First-principles data

At the PBE0-D3(BJ)/SMD//B3LYP-D4 level, aqueous Ti–N bond cleavage by H2O2 (O–O bond intact) in the TiF3-NH2 cluster model of an oxidized titanium nitride surface (3 added explicit waters, c(etchant) = 1 mol/L, via initial addition of the new group to the metal) (remark: this method missed its lab check; no saddle was found, so a constrained structure stands in for it; includes the metal's uptake of water; the metal may hold too few waters) shows a G(TS1) − G(separated reactants) for Ti–O formation at 25 °C of -69.9 kJ mol⁻¹. At the DLPNO-CCSD(T)/CBS//B3LYP-D4 plus ωB97M-V/SMD solvation level, silicon–hydrogen bond cleavage by the OH⁻ ion in water for silicon modeled as a Si(SiH3)3-H cluster (no added explicit waters, c(etchant) = 1 mol dm⁻³, via an associative pathway) (remark: this method missed its lab check; no saddle was found, so a constrained structure stands in for it; with so few waters the separated reactants lie too high, so the etchant seems too reactive) shows a G(TS1) − G(separated reactants) for Si–O formation at 25 °C of 31.3 kJ mol⁻¹. According to DLPNO-CCSD(T)/CBS//B3LYP-D4 plus ωB97M-V/SMD solvation, the aqueous oxidation of the Si-C bond of Si(OH)F2-CH2SiH3 (a cluster model of SiC or SiCO) by H2O2 (3 further explicit waters, etchant at 1 mol/L, multistep oxidation) (remark: this method missed its lab check; in ωB97M-V/SMD it lies below a neighboring minimum, so is no barrier from that side) has a free energy of TS1 (Si–O formation with H transfer) relative to the isolated reactants at 25 °C of 67.9 kJ mol⁻¹. At the r²SCAN-D4/SMD//B3LYP-D4 level, the cleavage of the Si–O bond by H3PO4 in water for the Si(OH)2F-OSi(OH)3 cluster model of SiO2 (1 additional explicit water molecule(s), etchant 1 mol/L, associative pathway) (remark: this method missed its lab check; in ωB97M-V/SMD it lies below a neighboring minimum, so is no barrier from that side) shows a G(TS1) − G(separated reactants) for Si–O formation at 25 °C of 13.2 kJ mol⁻¹.